DFT results

Within r2SCAN meta-GGA, the Ta-C pair (Ta on Ru's site and interstitial C) in Ru (elemental ruthenium) (P6_3/mmc, hexagonal) (supercell with 96 lattice sites) (remark: not checked against measurements; only an order of magnitude, with no vibrational entropy) is found to have an equilibrium log₁₀[c_pair/(c1 c2)] in dilute solution at 100 °C (c1 and c2 for unpaired atoms, all concentrations per host atom) of 4.1 and an equilibrium log₁₀[c_pair/(c1 c2)] in dilute solution at 400 °C (c1 and c2 for unpaired atoms, all concentrations per host atom) of 2.6.